r²SCAN + spin-orbit coupling gives half-Heusler NiZnSb (crystal structure from r2SCAN) a product of bulk resistivity and electron mean free path, ρ₀λ, for constant mean free path of 10.0 ×10⁻¹⁶ Ω m². r²SCAN + spin-orbit coupling gives LaRh2B2C (I4/mmm, tetragonal) (crystal structure from r2SCAN) an a-axis ρ₀λ figure of merit in the constant-mean-free-path approximation of 12.6 ×10⁻¹⁶ Ω m², a (ρ₀λ)_c, constant mean free path of 21.8 ×10⁻¹⁶ Ω m² and a ρ0λ from the directionally averaged conductivity in the constant-mean-free-path approximation of 14.7 ×10⁻¹⁶ Ω m². RPBE gives A15 Mo3Si (Pm-3n) (remark: not checked against measurements) a product of bulk resistivity and electron mean free path, ρ₀λ, for constant mean free path of 9.81 ×10⁻¹⁶ Ω m². r²SCAN + spin-orbit coupling gives SrPdIn2 (Cmcm, orthorhombic) (r2SCAN-optimized geometry with lattice parameters a < c < b) an a-axis ρ₀λ figure of merit in the constant-mean-free-path approximation of 20.1 ×10⁻¹⁶ Ω m², a ρλ along the b axis at constant λ of 23.0 ×10⁻¹⁶ Ω m², a (ρ₀λ)_c, constant mean free path of 15.2 ×10⁻¹⁶ Ω m² and a ρ0λ from the directionally averaged conductivity in the constant-mean-free-path approximation of 18.9 ×10⁻¹⁶ Ω m². r2SCAN gives Pt5AgSi (P4/mmm) (r2SCAN structure) an a-axis ρ₀λ figure of merit in the constant-mean-free-path approximation of 8.49 ×10⁻¹⁶ Ω m², a (ρ₀λ)_c, constant mean free path of 8.07 ×10⁻¹⁶ Ω m² and a ρ0λ from the directionally averaged conductivity in the constant-mean-free-path approximation of 8.34 ×10⁻¹⁶ Ω m². PBEsol gives β-magnesium silver antimonide (crystal structure from r2SCAN) an a-axis ρ₀λ figure of merit in the constant-mean-free-path approximation of 44.8 ×10⁻¹⁶ Ω m², a (ρ₀λ)_c, constant mean free path of 55.8 ×10⁻¹⁶ Ω m² and a ρ0λ from the directionally averaged conductivity in the constant-mean-free-path approximation of 47.9 ×10⁻¹⁶ Ω m². r2SCAN predicts that niobium tin carbide MAX phase (remark: not checked against measurements) has an a-axis ρ₀λ figure of merit in the constant-mean-free-path approximation of 9.78 ×10⁻¹⁶ Ω m², a (ρ₀λ)_c, constant mean free path of 18.1 ×10⁻¹⁶ Ω m² and a direction-averaged ρ₀λ product (constant mean free path approximation) of 11.5 ×10⁻¹⁶ Ω m². HSE06 gives LaMg2Cu9 (P63/mmc) (r2SCAN structure) an a-axis ρ₀λ figure of merit in the constant-mean-free-path approximation of 21.4 ×10⁻¹⁶ Ω m², a (ρ₀λ)_c, constant mean free path of 16.0 ×10⁻¹⁶ Ω m² and a ρ0λ from the directionally averaged conductivity in the constant-mean-free-path approximation of 19.3 ×10⁻¹⁶ Ω m². LAK gives Y2Au2Sn (P42/mnm, tetragonal) (crystal structure from r2SCAN) an a-axis ρ₀λ figure of merit in the constant-mean-free-path approximation of 42.4 ×10⁻¹⁶ Ω m², a (ρ₀λ)_c, constant mean free path of 15.6 ×10⁻¹⁶ Ω m² and a ρ0λ from the directionally averaged conductivity in the constant-mean-free-path approximation of 27.0 ×10⁻¹⁶ Ω m². PBEsol gives monoclinic TaS3 (P21/m) (r2SCAN structure, axes b < a < c) (remark: without dispersion, so weakly bound layers or chains may lie too far apart) a ρ0λ from the directionally averaged conductivity in the constant-mean-free-path approximation of 66.5 ×10⁻¹⁶ Ω m². r²SCAN + spin-orbit coupling predicts that SrGa2 (strontium digallide) (P6/mmm, hexagonal) (crystal structure from r2SCAN) has an a-axis ρ₀λ figure of merit in the constant-mean-free-path approximation of 17.3 ×10⁻¹⁶ Ω m², a (ρ₀λ)_c, constant mean free path of 39.4 ×10⁻¹⁶ Ω m² and a ρ0λ from the directionally averaged conductivity in the constant-mean-free-path approximation of 21.3 ×10⁻¹⁶ Ω m². LAK gives PdBi (P21/c, monoclinic) (r2SCAN-optimized geometry with lattice parameters a < c < b) a ρ0λ from the directionally averaged conductivity in the constant-mean-free-path approximation of 14.6 ×10⁻¹⁶ Ω m². PBEsol predicts that YMgAl (P-62m, hexagonal) (crystal structure from r2SCAN) has an a-axis ρ₀λ figure of merit in the constant-mean-free-path approximation of 91.0 ×10⁻¹⁶ Ω m², a (ρ₀λ)_c, constant mean free path of 41.3 ×10⁻¹⁶ Ω m² and a ρ0λ from the directionally averaged conductivity in the constant-mean-free-path approximation of 65.0 ×10⁻¹⁶ Ω m². PBEsol gives LaCo2B2 (I4/mmm) (r2SCAN structure) an a-axis ρ₀λ figure of merit in the constant-mean-free-path approximation of 15.8 ×10⁻¹⁶ Ω m², a (ρ₀λ)_c, constant mean free path of 11.6 ×10⁻¹⁶ Ω m² and a ρ0λ from the directionally averaged conductivity in the constant-mean-free-path approximation of 14.1 ×10⁻¹⁶ Ω m². HSE06 gives Pd2Be (I4/mmm, tetragonal) (crystal structure from r2SCAN) an a-axis ρ₀λ figure of merit in the constant-mean-free-path approximation of 8.96 ×10⁻¹⁶ Ω m², a (ρ₀λ)_c, constant mean free path of 9.76 ×10⁻¹⁶ Ω m² and a ρ0λ from the directionally averaged conductivity in the constant-mean-free-path approximation of 9.21 ×10⁻¹⁶ Ω m². r²SCAN + spin-orbit coupling predicts that Sc3PbC (Pm-3m) (r2SCAN structure) has a product of bulk resistivity and electron mean free path, ρ₀λ, for constant mean free path of 20.2 ×10⁻¹⁶ Ω m². HSE06 gives YIrGe (Pnma, orthorhombic) (r2SCAN-optimized geometry with lattice parameters b < a < c) an a-axis ρ₀λ figure of merit in the constant-mean-free-path approximation of 51.7 ×10⁻¹⁶ Ω m², a ρλ along the b axis at constant λ of 30.1 ×10⁻¹⁶ Ω m², a (ρ₀λ)_c, constant mean free path of 38.1 ×10⁻¹⁶ Ω m² and a ρ0λ from the directionally averaged conductivity in the constant-mean-free-path approximation of 38.1 ×10⁻¹⁶ Ω m². r²SCAN + spin-orbit coupling predicts that LaPt2Ge2 (P21/c, monoclinic) (r2SCAN-relaxed structure, b < c < a) has a ρ0λ from the directionally averaged conductivity in the constant-mean-free-path approximation of 22.5 ×10⁻¹⁶ Ω m². PBEsol gives Ni2GeP (Pbcm) (r2SCAN structure, axes c < b < a) an a-axis ρ₀λ figure of merit in the constant-mean-free-path approximation of 12.2 ×10⁻¹⁶ Ω m², a ρλ along the b axis at constant λ of 8.92 ×10⁻¹⁶ Ω m², a (ρ₀λ)_c, constant mean free path of 9.63 ×10⁻¹⁶ Ω m² and a ρ0λ from the directionally averaged conductivity in the constant-mean-free-path approximation of 10.1 ×10⁻¹⁶ Ω m². PBEsol gives LiPt (P-6m2, hexagonal) (remark: not checked against measurements) an a-axis ρ₀λ figure of merit in the constant-mean-free-path approximation of 7.27 ×10⁻¹⁶ Ω m², a (ρ₀λ)_c, constant mean free path of 29.3 ×10⁻¹⁶ Ω m² and a direction-averaged ρ₀λ product (constant mean free path approximation) of 9.70 ×10⁻¹⁶ Ω m². LAK gives 6H-CaAlSi (crystal structure from r2SCAN) an a-axis ρ₀λ figure of merit in the constant-mean-free-path approximation of 18.4 ×10⁻¹⁶ Ω m², a (ρ₀λ)_c, constant mean free path of 63.1 ×10⁻¹⁶ Ω m² and a ρ0λ from the directionally averaged conductivity in the constant-mean-free-path approximation of 24.1 ×10⁻¹⁶ Ω m². PBEsol gives Heusler CuAuZn2 (Fm-3m) (r2SCAN structure) (remark: the lattice has imaginary phonons at 295 K in one or more functionals) a product of bulk resistivity and electron mean free path, ρ₀λ, for constant mean free path of 8.00 ×10⁻¹⁶ Ω m². r²SCAN + spin-orbit coupling predicts that zirconium thallium carbide MAX phase (crystal structure from r2SCAN) has an a-axis ρ₀λ figure of merit in the constant-mean-free-path approximation of 16.0 ×10⁻¹⁶ Ω m², a (ρ₀λ)_c, constant mean free path of 84.5 ×10⁻¹⁶ Ω m² and a ρ0λ from the directionally averaged conductivity in the constant-mean-free-path approximation of 21.9 ×10⁻¹⁶ Ω m². r²SCAN + spin-orbit coupling gives ZrNiH (Cmcm, orthorhombic) (r2SCAN-optimized geometry with lattice parameters a < c < b) an a-axis ρ₀λ figure of merit in the constant-mean-free-path approximation of 7.15 ×10⁻¹⁶ Ω m², a ρλ along the b axis at constant λ of 32.0 ×10⁻¹⁶ Ω m², a (ρ₀λ)_c, constant mean free path of 9.25 ×10⁻¹⁶ Ω m² and a ρ0λ from the directionally averaged conductivity in the constant-mean-free-path approximation of 10.7 ×10⁻¹⁶ Ω m². HSE06 gives vulcanite copper monotelluride (Pmmn, orthorhombic) (crystal structure from r²SCAN, cell edges a, b, c in order of increasing length) (remark: without dispersion, so weakly bound layers or chains may lie too far apart; the lattice has imaginary phonons at 295 K in one or more functionals) an a-axis ρ₀λ figure of merit in the constant-mean-free-path approximation of 9.14 ×10⁻¹⁶ Ω m², a ρλ along the b axis at constant λ of 13.5 ×10⁻¹⁶ Ω m², a (ρ₀λ)_c, constant mean free path of 917 ×10⁻¹⁶ Ω m² and a ρ0λ from the directionally averaged conductivity in the constant-mean-free-path approximation of 16.3 ×10⁻¹⁶ Ω m². HSE06 gives Rh2Si (Pnma, orthorhombic) (remark: not checked against measurements; this method has a lower state, which isn't used) an a-axis ρ₀λ figure of merit in the constant-mean-free-path approximation of 18.2 ×10⁻¹⁶ Ω m², a ρλ along the b axis at constant λ of 17.5 ×10⁻¹⁶ Ω m², a (ρ₀λ)_c, constant mean free path of 13.4 ×10⁻¹⁶ Ω m² and a direction-averaged ρ₀λ product (constant mean free path approximation) of 16.1 ×10⁻¹⁶ Ω m². LAK gives LaRu2Ge2 (I4/mmm, tetragonal) (crystal structure from r2SCAN) an a-axis ρ₀λ figure of merit in the constant-mean-free-path approximation of 25.4 ×10⁻¹⁶ Ω m², a (ρ₀λ)_c, constant mean free path of 10.5 ×10⁻¹⁶ Ω m² and a ρ0λ from the directionally averaged conductivity in the constant-mean-free-path approximation of 17.2 ×10⁻¹⁶ Ω m². r²SCAN + spin-orbit coupling gives CsTe2O6 (Fd-3m, cubic) (crystal structure from r2SCAN) (remark: its Fermi surface is small, so slight doping could change this greatly) a product of bulk resistivity and electron mean free path, ρ₀λ, for constant mean free path of 158 ×10⁻¹⁶ Ω m². r2SCAN predicts that Ru2Al3 (I4/mmm, tetragonal) (remark: not checked against measurements) has an a-axis ρ₀λ figure of merit in the constant-mean-free-path approximation of 13.8 ×10⁻¹⁶ Ω m², a (ρ₀λ)_c, constant mean free path of 31.7 ×10⁻¹⁶ Ω m² and a direction-averaged ρ₀λ product (constant mean free path approximation) of 17.0 ×10⁻¹⁶ Ω m². r2SCAN gives Zr2Al3 (Fdd2, orthorhombic) (structure optimized with r2SCAN, axes chosen so that b > a > c) an a-axis ρ₀λ figure of merit in the constant-mean-free-path approximation of 22.1 ×10⁻¹⁶ Ω m², a ρλ along the b axis at constant λ of 28.5 ×10⁻¹⁶ Ω m², a (ρ₀λ)_c, constant mean free path of 14.0 ×10⁻¹⁶ Ω m² and a ρ0λ from the directionally averaged conductivity in the constant-mean-free-path approximation of 19.8 ×10⁻¹⁶ Ω m². PBEsol predicts that BaAlGe (P-6m2, hexagonal) (crystal structure from r2SCAN) (remark: the lattice has imaginary phonons at 295 K in one or more functionals) has an a-axis ρ₀λ figure of merit in the constant-mean-free-path approximation of 17.0 ×10⁻¹⁶ Ω m², a (ρ₀λ)_c, constant mean free path of 37.3 ×10⁻¹⁶ Ω m² and a ρ0λ from the directionally averaged conductivity in the constant-mean-free-path approximation of 20.8 ×10⁻¹⁶ Ω m². r2SCAN predicts that Li2PdIn (F-43m, cubic) (crystal structure from r2SCAN) has a product of bulk resistivity and electron mean free path, ρ₀λ, for constant mean free path of 9.04 ×10⁻¹⁶ Ω m².